Calculated properties

Q: What does r²SCAN-D4//ωB97X-D3(BJ) give for the gas-phase dissociative electron attachment e⁻ + BMe(NMe2)2 → BMe(NMe2)⁻ + NMe2 (remark: not checked against measurements)?
A: The thermodynamic threshold (T = 0 K) is 4.52 eV.

Q: What does ωB97M-V//ωB97X-D3(BJ) give for the gas-phase ion-pair formation e⁻ + InF3(thf) → InF3⁻ + THF⁺ + e⁻ (thf: tetrahydrofuran) (remark: not checked against measurements)?
A: The thermodynamic threshold (T = 0 K) is 8.09 eV.